{"formula": "HfMn4Al8", "sg": "I4/mmm", "xc": "r²SCAN", "ħω_p (intraband, unscreened) [eV]": 3.48, "minimum Drude plasma frequency over polarization directions [eV]": 3.08, "lowest plasmon energy ħω_pl [eV]": 18.03, "quasi-static Q_LSPR (−ε_1/ε_2) at 633 nm": 0.07, "solar absorptance α_s (opaque) [%]": 43, "T_lum (film thickness 10 nm) [%]": 29}
{"formula": "Nb₂Ru₅GaSi₂", "sg": "P4/mbm", "xc": "r²SCAN", "ħω_p (intraband, unscreened) [eV]": 2.99, "minimum Drude plasma frequency over polarization directions [eV]": 1.48, "lowest plasmon energy ħω_pl [eV]": 22.08, "solar absorptance α_s (opaque) [%]": 45, "T_lum (film thickness 10 nm) [%]": 20, "hyperbolic bandwidth [eV]": 0.23}
{"formula": "Zr₃CN₂", "sg": "Immm", "xc": "r²SCAN", "ħω_p (intraband, unscreened) [eV]": 6.80, "minimum Drude plasma frequency over polarization directions [eV]": 5.92, "lowest plasmon energy ħω_pl [eV]": 15.55, "quasi-static Q_LSPR (−ε_1/ε_2) at 633 nm": 2.4, "solar absorptance α_s (opaque) [%]": 31, "T_lum (film thickness 10 nm) [%]": 75}
{"formula": "Y₅PtAu₂", "sg": "Pbam", "xc": "r²SCAN", "ħω_p (intraband, unscreened) [eV]": 2.23, "minimum Drude plasma frequency over polarization directions [eV]": 1.65, "lowest plasmon energy ħω_pl [eV]": 12.36, "quasi-static Q_LSPR (−ε_1/ε_2) at 633 nm": 0.22, "solar absorptance α_s (opaque) [%]": 44, "T_lum (film thickness 10 nm) [%]": 34}
{"formula": "W₄B₃", "sg": "C2/m", "xc": "r²SCAN", "ħω_p (intraband, unscreened) [eV]": 6.62, "minimum Drude plasma frequency over polarization directions [eV]": 6.25, "quasi-static Q_LSPR (−ε_1/ε_2) at 633 nm": 0.56, "solar absorptance α_s (opaque) [%]": 34, "T_lum (film thickness 10 nm) [%]": 29, "hyperbolic bandwidth [eV]": 0.00}
{"formula": "ScSi₃", "sg": "Cmcm", "xc": "r²SCAN", "ħω_p (intraband, unscreened) [eV]": 5.42, "minimum Drude plasma frequency over polarization directions [eV]": 3.57, "lowest plasmon energy ħω_pl [eV]": 17.52, "quasi-static Q_LSPR (−ε_1/ε_2) at 633 nm": 0.03, "solar absorptance α_s (opaque) [%]": 38, "T_lum (film thickness 10 nm) [%]": 18}
{"formula": "Co₂FeGa", "sg": "P4/mmm", "xc": "r²SCAN", "ħω_p (intraband, unscreened) [eV]": 3.99, "minimum Drude plasma frequency over polarization directions [eV]": 0.91, "lowest plasmon energy ħω_pl [eV]": 16.32, "solar absorptance α_s (opaque) [%]": 42, "T_lum (film thickness 10 nm) [%]": 15, "hyperbolic bandwidth [eV]": 0.30}
{"formula": "LaZr₄S₈", "sg": "R3̄m", "xc": "r²SCAN", "ħω_p (intraband, unscreened) [eV]": 3.09, "minimum Drude plasma frequency over polarization directions [eV]": 1.13, "lowest plasmon energy ħω_pl [eV]": 1.53, "width of the transparent window on the high-energy side of the plasmon [eV]": 0.75, "solar absorptance α_s (opaque) [%]": 63, "T_lum (film thickness 10 nm) [%]": 70}
{"formula": "Y₃Cu₂Au", "sg": "P3̄m1", "xc": "r²SCAN", "ħω_p (intraband, unscreened) [eV]": 4.40, "minimum Drude plasma frequency over polarization directions [eV]": 4.31, "lowest plasmon energy ħω_pl [eV]": 12.04, "quasi-static Q_LSPR (−ε_1/ε_2) at 633 nm": 0.70, "solar absorptance α_s (opaque) [%]": 38, "T_lum (film thickness 10 nm) [%]": 55}
{"formula": "Rh5IrZn4", "sg": "P4/mmm", "xc": "r²SCAN", "ħω_p (intraband, unscreened) [eV]": 5.07, "minimum Drude plasma frequency over polarization directions [eV]": 3.18, "lowest plasmon energy ħω_pl [eV]": 19.36, "quasi-static Q_LSPR (−ε_1/ε_2) at 633 nm": 0.47, "solar absorptance α_s (opaque) [%]": 30, "T_lum (film thickness 10 nm) [%]": 22}
{"formula": "Pt₂CoAl", "sg": "I4/mmm", "xc": "r²SCAN", "ħω_p (intraband, unscreened) [eV]": 5.62, "minimum Drude plasma frequency over polarization directions [eV]": 4.81, "lowest plasmon energy ħω_pl [eV]": 18.75, "solar absorptance α_s (opaque) [%]": 41, "T_lum (film thickness 10 nm) [%]": 19, "hyperbolic bandwidth [eV]": 0.00}
{"formula": "Ni₃CdN", "sg": "Pm3̄m", "xc": "r²SCAN", "ħω_p (intraband, unscreened) [eV]": 3.54, "lowest plasmon energy ħω_pl [eV]": 11.01, "solar absorptance α_s (opaque) [%]": 53, "T_lum (film thickness 10 nm) [%]": 41, "average interband dielectric loss factor ε″ over the 800–2500 nm band": 19}
{"formula": "SrEuMnO₄", "sg": "I4mm", "xc": "r2SCAN+U", "ħω_p (intraband, unscreened) [eV]": 2.54, "minimum Drude plasma frequency over polarization directions [eV]": 0.25, "lowest plasmon energy ħω_pl [eV]": 12.06, "interband threshold energy E_ib [eV]": 0.73, "solar absorptance α_s (opaque) [%]": 76, "T_lum (film thickness 10 nm) [%]": 87}
{"formula": "Ca3AuGe3", "sg": "C2/m", "xc": "r²SCAN", "ħω_p (intraband, unscreened) [eV]": 2.67, "minimum Drude plasma frequency over polarization directions [eV]": 1.56, "lowest plasmon energy ħω_pl [eV]": 13.55, "solar absorptance α_s (opaque) [%]": 56, "T_lum (film thickness 10 nm) [%]": 26, "hyperbolic bandwidth [eV]": 0.25}
{"formula": "La₃MgGa₂", "sg": "P3̄m1", "xc": "r²SCAN", "ħω_p (intraband, unscreened) [eV]": 2.23, "minimum Drude plasma frequency over polarization directions [eV]": 2.02, "lowest plasmon energy ħω_pl [eV]": 11.88, "quasi-static Q_LSPR (−ε_1/ε_2) at 633 nm": 0.07, "solar absorptance α_s (opaque) [%]": 40, "T_lum (film thickness 10 nm) [%]": 18}
{"formula": "YMn₃Ni₂", "sg": "Cmmm", "xc": "r²SCAN", "ħω_p (intraband, unscreened) [eV]": 2.69, "lowest plasmon energy ħω_pl [eV]": 13.71, "quasi-static Q_LSPR (−ε_1/ε_2) at 633 nm": 0.11, "solar absorptance α_s (opaque) [%]": 41, "T_lum (film thickness 10 nm) [%]": 24, "average interband dielectric loss factor ε″ over the 800–2500 nm band": 41}